Simulation summary

Sc4IrNi2Zn in R-3m, neutral Zn-on-Ir antisite, 32-atom cell, from the pure elements by GGA-PBEsol → defect formation energy 1.61 eV
In7P6Sb in R3m, neutral native P interstitial (P_i), 42-atom supercell, referenced to the pure elements by r²SCAN+D3(BJ)-ATM (remark: doubtful: it includes the strain energy of another functional's geometry) → defect formation energy 2.40 eV
scandium platinum copper silicide (Sc2Pt3CuSi4) in P-4m2, neutral native Si interstitial (Si_i), 40-atom supercell, referenced to the pure elements by OFR2 (remark: doubtful: it includes the strain energy of another functional's geometry) → defect formation energy 2.23 eV
Ge9Si5 in Cm, neutral antisite Si on the Ge sublattice (SiGe) (site 8 of 9), supercell size: 42 atoms, chemical potential limit: Si-rich by LDA (remark: doubtful: it includes the strain energy of another functional's geometry) → defect formation energy 0.07 eV